Computed values

r²SCAN+rVV10 gives Pb$_3$Ga$_2$Cl$_8$ (C2/m) a volume of 31.6 A^3/atom.

DFT (r2SCAN) predicts that Y12InGa6 (Im-3) has a volume of 27.2 A^3/atom.

DFT (r2SCAN) predicts that MgMnRh$_2$ (P4/mmm) has a volume of 14.3 A^3/atom.

DFT (r2SCAN) predicts that LaAgZn (Pnma) has a volume of 23.2 A^3/atom.